At the MACE-MPA-0 (machine-learned potential) level, PdPtRhSc (space group Pmmm) shows a shear modulus (Hill average) of 69.82 GPa, a Young's modulus (Hill average) of 182.7 GPa, a Poisson's ratio (Hill average) of 0.308, a longitudinal speed of sound in a polycrystal of 4.640 km/s, a transverse speed of sound in a polycrystal of 2.443 km/s and an elastic Debye temperature of 323.1 K. At the SevenNet-l3i5 (machine-learned potential) level, TiWC (space group I41md) (remark: doubtful: it relaxed to a cell whose proportions differ from the given one's by over 8%) shows a shear modulus (Hill average) of 74.49 GPa, a Young's modulus (Hill average) of 201.2 GPa, an elastic constant C11 of 339.8 GPa, an elastic constant C12 of 150.6 GPa, an elastic constant C13 of 186.6 GPa and an elastic constant C33 of 293.6 GPa. According to GGA-PBEsol, Li$_2$NaRbTe$_2$ (space group P4mm) has a shear modulus (Hill average) of 9.51 GPa, a Young's modulus (Hill average) of 24.25 GPa, an elastic constant C11 of 42.87 GPa, an elastic constant C12 of 5.11 GPa and an elastic constant C13 of 12.86 GPa. At the PET-OMat-S (machine-learned potential) level, Cd3Zn4Se7 (space group R3m) shows a shear modulus (Hill average) of 20.54 GPa, a Young's modulus (Hill average) of 54.07 GPa, an elastic constant C11 of 78.49 GPa, an elastic constant C12 of 33.46 GPa, an elastic constant C13 of 31.11 GPa and an elastic constant C33 of 94.08 GPa.